With r2SCAN+D4, we obtain for scandium oxide bromide in Pmmn, orthorhombic (remark: or more) an electron mass in the heaviest direction of 50 mₑ and a hole mass in the heaviest direction of 50 mₑ.
Calculations on InSn2ICl4 in I4/mcm, tetragonal with r2SCAN (remark: or more) yield an electron mass in the heaviest direction of 50 mₑ.
With r2SCAN+rVV10, we obtain for beta-zirconium chloronitride (remark: or more) an electron mass in the heaviest direction of 50 mₑ.